{"compound": "PbV6O11", "space_group": "Cc", "method": "r²SCAN+U", "B/G": 2.17, "v_l [km/s]": 6.75, "shear-wave speed c_s [km/s]": 3.60, "Debye-averaged speed of sound [km/s]": 4.02, "θ_D [K]": 543, "minimum lattice thermal conductivity [W/m-K]": 1.6}
{"compound": "O8Tc2V", "space_group": "C2/m, No. 12", "method": "r²SCAN+rVV10", "effective mass of electrons in the layer plane [m0]": 0.76, "electron effective mass for density of states calculations [m0]": 2.0, "300 K effective density of conduction-band states N_C [cm⁻³]": 7.1e+19, "energy distance to the next-lowest conduction band with the same spin orientation [eV]": 0.08, "hole eff. mass [m0]": 1.1, "in-plane hole effective mass m*_h,∥ [m0]": 0.74}
{"compound": "Ni2Pt", "space_group": "Pnma, No. 62", "method": "r²SCAN", "Ni 3d partial density of states at the Fermi level per eV per Ni atom": 0.73, "Pt 5d partial density of states at the Fermi level per eV per Pt atom": 0.36}
{"compound": "As2CuTb", "space_group": "P4/nmm, No. 129", "method": "r²SCAN", "intensity reflection coefficient at 450 nm [%]": 40, "intensity reflection coefficient at 550 nm [%]": 42, "intensity reflection coefficient at 633 nm [%]": 48, "intensity reflection coefficient at 650 nm [%]": 48}
{"compound": "C17H16Br2N2", "space_group": "P-1", "method": "r²SCAN+rVV10", "mean Bader effective charge Q_B of C [e]": 0.10, "mean Bader effective charge Q_B of H [e]": 0.04, "mean Bader effective charge Q_B of N [e]": -1.11, "mean Bader effective charge Q_B of Br [e]": -0.11}
{"compound": "ZnZr4N2S", "space_group": "P-6m2", "method": "r²SCAN", "lightness (L*)": 78, "CIELAB red-green coordinate a*": 0.00, "b*": 5, "chroma in the CIE L*a*b* colour space": 5}
{"compound": "LaO6Sr2Ta", "space_group": "C2/m, No. 12", "method": "r²SCAN", "linear pressure coefficient of E_g [meV/GPa]": 10.0, "calculated bandgap volume deformation potential α_V [eV]": -1.32, "inverse volume compressibility [GPa]": 133}
{"compound": "Hf7N8", "space_group": "P-1, No. 2", "method": "r²SCAN", "remark": "metallic, and in good metals electrons carry most of the heat", "B/G": 1.47, "v_l [km/s]": 6.20, "shear-wave speed c_s [km/s]": 3.70, "Debye-averaged speed of sound [km/s]": 4.10, "θ_D [K]": 530, "minimum lattice thermal conductivity [W/m-K]": 1.4}